| Formula | Symmetry | Case | Method | Result |
|---|---|---|---|---|
| CoSi2 | - | B step (close-packed, with a triangular microfacet) on the (111) surface, fluorite structure, unreconstructed, terrace ending in a whole Si-Co-Si layer, one layer high, from the vicinal (553) surface with terraces 14.1 Å wide, lowest-energy edge termination in PBEsol at midway chemical potentials, whose least coordinated atom is Co with 6 neighbours, stoichiometric, mean over the Co atoms with 7 neighbours within 2.76 Å | GGA-PBEsol | outward displacement from the bulk site (normal to the vicinal surface) 0.02 Å; mean change in its bond lengths from the bulk -0.6 %; centre of its occupied d states (relative to the Fermi level) -2.16 eV |
| NiAl intermetallic | No. 221 | ledge along [011] on the (100) surface terminated by the Al layer, from the stepped (6 -1 1) surface with 12.2 Å wide terraces, unreconstructed steps one layer high, edge termination most favoured by PBEsol at the middle of the chemical potential range, with 7-coordinate Al as its most undercoordinated atom, 1 Al missing per step period compared with the crystal and its terraces, evaluated for 10-coordinate Al (neighbours counted to 2.98 Å) | GGA-PBEsol | outward displacement from the bulk site (normal to the vicinal surface) 0.07 Å; mean change in its bond lengths from the bulk 0.1 % |
| RuAl intermetallic | No. 221 | ledge along [011] on the (100) surface terminated by the Al layer, unreconstructed, one layer high, from the vicinal (6 -1 1) surface with terraces 12.6 Å wide, third lowest-energy edge termination in PBEsol at midway chemical potentials, whose least coordinated atom is Al with 7 neighbours, with 1 fewer Al atom per period than the crystal and its terraces would have, for the Al atom with 7 neighbours within 3.09 Å | GGA-PBEsol | outward displacement from the bulk site (normal to the vicinal surface) -0.14 Å; mean change in its bond lengths from the bulk -3.1 % |